When CoCuAl₃ (P3m1) is calculated with r2SCAN, the mass per unit volume is 4.86 g/cm³, the formation energy ΔE_cp relative to the most competing phases is 9 meV per atom, the atomization energy per atom is 4.25 eV/atom and the N(E_F) is 0.26 per eV per atom.